Computed values

monoclinic ordered Cd0.4Hg0.2Zn0.4S (Cm), neutral zinc vacancy defect (VZn) (site 1 of 2), 30-atom cell; r²SCAN+rVV10 (remark: doubtful: the moment doesn't fit the electron count, so bands are partly filled on this k-mesh); cell spin magnetic moment: 0.709 Bohr magnetons; maximum atom-resolved spin moment: 0.088 Bohr magnetons
monoclinic ordered Si3.5Ge2.5C (C2); HSE06; calculated largest Eg near the Fermi energy: 1.022 eV; calculated E_gap (HOMO-LUMO): 1.022 eV
tetragonal Al2TiV (100) (I4/mmm), 5.8 Å film; PBEsol; magnetization M: 0.13 Bohr magnetons per atom
rhombohedral ordered Hf0.5Zr0.25Ti0.25N (R-3m), substitutional tungsten impurity at the hafnium site (WHf), 1 in 8; PBEsol; electronic DOS in a window of about ±0.4 eV centered on the Fermi energy: 0.347 states/eV per atom
Zr5Ru4Ni (P4/mmm), (110) surface, 6.8 Å film; HSE12s; calculated Eg: 0.00 eV
rhombohedral Cu2PtRh (11-20) (R3m), 5.3 Å film; HSE12; WF: 4.94 eV
TaMn2Ga (P4/mmm), Zn substituting for Ga, 1 in 8; PET-OMat-S (machine-learned potential); substitution energy E_sub: 0.61 eV
hexagonal close-packed aluminum; optB88-vdW; electronic DOS in a window of about ±0.4 eV centered on the Fermi energy: 0.420 states/eV per atom